compound, symmetry, theory, energy of mixing from In3Al2Sb5 and Ga3Al2Sb5 in the Imm2 structure [meV/atom]
InGa2Al2Sb5, Cm, GGA-PBE, 4.253